Crystal & Space group & System & Theory & Remark & Result \\
\hline
Si segregant at the Σ11 (113)[1-10] STGB in fcc Al & - & substituting on the most compressed Al site, one solute atom per 0.93 nm² & r²SCAN & this method missed its lab check & segregation energy from a substitutional site in bulk Al (negative if bound) 0.00 eV \\
bare (0001) surface of α-Al2O3 & - & ordered monolayer of the thiol C12H26S (R-SH → RS* + H*, R = dodecyl, H* on a surface anion), 2.56 molecules per nm², 1 per cell & optB88-vdW on rev-vdW-DF2 geometries & this kind of calculation missed its lab check; such changes were mostly too negative & change in work function on coating (the step in the vacuum level, with no band bending) 1.00 eV \\
Mo(NH2)(CO)2* → Mo(CO)2* + NH2* on the Mo/N-terminated β-Mo2N(001) surface & - & - & rev-vdW-DF2 & this method puts whole depositions too far uphill; the surface itself rearranges & reaction energy (each species adsorbed separately) 0.29 eV \\
bare (100) face of Si with tilted dimers in p(2×2) periodicity & - & recoil ejection of Si from the surface, kick 25° from the outward normal at a random open azimuth to the Si atom, which has 3 Si-Si bonds to the surface and is outermost, 1.18 nm² cell at 0 K & RPBE on r²SCAN geometries & the same calculation in r2SCAN missed its lab check on differences between elements' cohesive energies & frozen-atom removal energy (to take neutral Si far away with every atom frozen) 5.76 eV \\
clean Ru(0001) vs. amorphous SiO2 with 4.1 OH/nm² & - & initial uptake of (diisopropylamino)silane after the inhibitor aniline (100 Pa; a layer with a one-molecule gap in each cell wherever it stays), precursor at 10 Pa & transition-state theory on r²SCAN+rVV10 (no better than guessing on published processes) & this method missed its lab check on sticking probabilities; first steps on ideal surfaces, not a film's selectivity; one patch of a glass that a learned potential made; the reference surface relaxed to a lower form; the slab has a lower form; this approach missed its lab check on selectivity; uptake on Ru(0001) may be too high & log10 of the uptake rate on Ru(0001) over that on SiO2 (150 °C) 0.0; log10 of the uptake rate on Ru(0001) over that on SiO2 (250 °C) 0.4; log10 of the uptake rate on Ru(0001) over that on SiO2 (350 °C) 1.2 \\
wurtzite AlN with Ca on 25% of the cation sites and Ta on 12.5% of the cation sites & - & stress-free, one quasi-random Al30Ca12Ta6N48 cell, single domain & r²SCAN+rVV10 & this method missed its lab check & piezoelectric constant d33 27.5 pm/V; piezoelectric constant d31 -8.6 pm/V; piezoelectric constant d15 -4.5 pm/V; piezoelectric constant d33,f of a clamped film (along c) 15.67 pm/V \\
methylated a-SiO2 slab modeling SiOCH, bearing 2.8 Si-CH3 groups and 1.4 OH groups per nm² & - & reaction O-H* + SiH4 → O-SiH3* + H2, 1.45 nm² cell & HSE06-D3(BJ)//r²SCAN+rVV10 & r2SCAN+rVV10 missed its lab check on barriers; one patch of a glass that a learned potential made; the slab may have a lower form & activation barrier (from the adsorbed state) 1.71 eV; transition-state energy (relative to the separated reactants) 1.32 eV \\
substitutional Zn on one Al site 1.1 Å below the Al-terminated Al3Ti(110) surface & - & - & rev-vdW-DF2 & - & height of Zn above the clean surface's top atoms -1.02 Å; displacement of Zn from the lattice site 0.08 Å; distance from Zn to the nearest Al 2.71 Å; distance from Zn to the nearest Ti 2.75 Å; Bader charge of Zn -0.65 e; largest displacement of a host atom 0.03 Å \\
Si0.5Ge0.5(100)-(2×1), with one H on each dimer atom & - & etch step H(g) → H (on its neighbour Ge), with the surface's Ge-Ge parted (the first reaction of H• near the Ge-Ge back bond of (*Ge)2(*SiH)GeH), 1.22 nm² cell & r²SCAN+rVV10 & this method missed its lab check on barriers; another bond may react more easily; no saddle was found; one random arrangement of the alloy; semilocal DFT tends to lower or remove radicals' barriers & activation barrier (from the start of the path) 0.00 eV \\
gas-phase ion-pair formation e⁻ + Ni(OH)(acac) → Ni(acac)⁺ + OH⁻ + e⁻ & - & acac: acetylacetonato & r²SCAN-D4//ωB97X-D3(BJ) & not checked against measurements & thermochemical threshold energy at 0 K 9.18 eV \\
amorphous HfO2 between Ti3AlC(001) electrodes & - & Hf atom (bonded to 5 O at 1.99 to 2.19 Å and 1 Al at 3.22 Å; 2.4 Å into the amorphous HfO2 from the electrode's outer plane) in a stack & r²SCAN ΔSCF & atoms' shifts narrowly missed their lab check; one small model of the interface; the stack's own moments are left out; a final state screened by an electron from the metal, up to 1 eV under the poorly screened one; the oxide's binding energies are probably too high & difference of the Hf 4f binding energy from that of gaseous HfF4 (the solid's counted from the Fermi level, and the gas's from the vacuum level) -8.93 eV \\
4H-carborundum & P63mc & Mg-Mg pair (Mg(Si)–Mg(Si)), 4H polytype, charge -1, C1 but nearly Cs symmetry, local vibrational mode: the 2nd highest of 3, mostly of atoms other than the defect's Mg, in a phonon gap & r²SCAN & its lab check passed, but had no case like this; the ground state's spin is unsure; a nearby empty level may soften the modes too much & isotope shift of the harmonic wavenumber (²⁶Mg in place of ²⁴Mg at the defect's Mg) -1.3 cm-1; isotope shift of the harmonic wavenumber (¹³C in place of ¹²C at a C 2.09 Å from the defect's Mg) -16.6 cm-1 \\
gas-phase ion-pair formation e⁻ + nHexNH2 → CH3CH2CH2CH2CH2⁻ + CH2NH2⁺ + e⁻ & - & parent molecule: hexylamine & CCSD(T)//ωB97X-D3(BJ) & not checked against measurements & thermochemical threshold energy at 0 K 9.70 eV \\
non-crystalline In–Ga–Zn oxide with [In]:[Ga]:[Zn] = 1:1:2 & - & O atom (bonded to 2 In and 1 Ga at 1.85 to 2.15 Å), defect-free, quenched sample 2 & HSE06 on r²SCAN geometries & such values missed their lab check; a learned potential made the glass & quadrupole coupling C_Q of ¹⁷O 4.62 MHz \\
non-crystalline In–Ga–Zn oxide with [In]:[Ga]:[Zn] = 4:2:3 & - & O atom (bonded to 3 In and 1 Ga; 2.50 Å from the defect) at interstitial H (charge +1; as a hydroxyl; nearest metals Ga at 2.4 Å, Zn at 2.5 Å, In at 2.5 Å, Zn at 2.7 Å and In at 2.7 Å) & LAK on r²SCAN geometries & such values missed their lab check; a learned potential made the glass; the sign means little, as η is near 1 & quadrupole coupling C_Q of ¹⁷O -2.83 MHz \\
Hf(OiPr)4 adsorbed on hydroxylated monoclinic HfO2(-111), with 2.3 terminal OH and 2.3 bridging OH per nm² & - & coverage 0.57 per nm², intact & RPBE-D3//r²SCAN+rVV10 & not checked against measurements; counts from the monomer, though the vapour can be largely dimers & adsorption energy (negative if bound) -3.23 eV \\
hydroxylated MgO(111), with 13.1 bridging OH per nm² & - & surface O atom (bonded to 3 Mg, and to Mg of the adsorbate; level with the adsorbate-free surface's top heavy atom) beside the adsorbed product of the step O-Mg(C5H5)* + H2O → O-Mg(OH)* + CpH (earlier: MgCp2 binds at O-H and loses Cp as CpH), coverage 1.09 per nm² & HSE06 ΔSCF on r²SCAN+rVV10 geometries & its lab check passed, but had no case like this; the product may have lower forms & core-level O 1s binding energy (from the vacuum level of the adsorbate-free surface, calibrated to one measured line) 531.39 eV; core-level O 1s binding-energy shift (relative to the substrate's own line) -0.70 eV \\
gas-phase dissociative ionization e⁻ + SnCl4(OMe2) → SnCl4 + Me2O⁺ + 2 e⁻ & - & - & B2GP-PLYP-D3(BJ)//ωB97X-D3(BJ) & not checked against measurements & thermochemical threshold energy at 0 K 10.24 eV \\
(Li, Si)-codoped w-AlN with Li on 8.33% and Si on 16.7% of cation sites & - & stress-free, one quasi-random Al36Si8Li4N48 cell & r²SCAN & the same calculation in r2SCAN+rVV10 missed its lab check & electromechanical coupling kt² 5.6 % \\
bare Ru(0001) & - & reaction Ru(cymene)(chd) → C16H21Ru* + H* (by C-H scission; Ru(cymene)(chd) = (1,3-cyclohexadiene)(p-cymene)ruthenium) at a full inhibitor layer of bis(dimethylamino)dimethylsilane (bound by SiMe2(NMe2)2 → SiC6H17N2* + ½ H2; 1.9 per nm²), less one molecule per cell,, 1.57 nm² cell & optB88-vdW//r²SCAN+rVV10 & not checked against measurements; the top may be a constrained point on the way into the layer & transition-state energy (relative to the separated reactants) -0.18 eV; shift of the transition-state energy by the inhibitor (inhibited less uninhibited surface, each at its best site) 1.56 eV \\
SiHI2* dissociation to SiHI* + I* on Ni-terminated δ-Ni2Si(100) (cell axes ordered b < a < c) & - & - & rev-vdW-DF2 & not checked against measurements & reaction energy (each species adsorbed separately) -0.53 eV \\
dissociative ionization of gaseous NbF5(OH2) into NbF4(OH2) + F⁺ + 2 e⁻ by electron impact & - & - & r²SCAN-D4//ωB97X-D3(BJ) & not checked against measurements & thermochemical threshold energy at 0 K 23.15 eV \\
Pca2_1 Hf0.5Zr0.5O2 (111) slab in vacuum (5 cation layers) & - & polar axis c, Hf and Zr in alternate planes, in-plane lattice relaxed, with areas as cut, bare & r²SCAN on r²SCAN+rVV10 geometries & not checked against measurements & energy of the crystal that it was cut from relative to the bulk monoclinic (P21/c) phase 54.6 meV per cation; vacuum level at the polarization's positive face minus that at its negative face -2.10 eV \\
tetragonal copper dialuminide & I4/mcm & free-standing (110) nanofilm (thickness 0.57 nm), 5 atomic layers, both faces Al-terminated and cut 1.35 Å above the next Al layer, 300 K, current along [1-1-1] & RPBE on rescaled r²SCAN geometries & not checked against measurements & ballistic conductance per width 7.79 G₀/nm; ballistic conductance per cross-sectional area 1.05 ×10¹⁵ S/m²; ratio to the bulk's ballistic conductance per area 1.08; ratio to the bulk's conductivity (at the same constant relaxation time) 0.782 \\